According to r2SCAN meta-GGA, θ-CuAl$_{2}$ with Cl substituted on Al sites at the (112)[1-10] symmetric tilt grain boundary (replacing the least crowded aluminum atom, one solute atom for every 0.83 nm²) (remark: not checked against measurements; the solute relaxes over 1 Å off that site) has a segregation energy from a substitutional site in bulk CuAl2 (negative if bound) of -0.86 eV.